Within dielectric-dependent range-separated hybrid r²SCAN, free-standing Janus MoSSe ML (2H) containing Te at one Se site is found to have a most stable charge with Fermi level in mid gap of 0.00 e and an only stable charge of 0.00 e.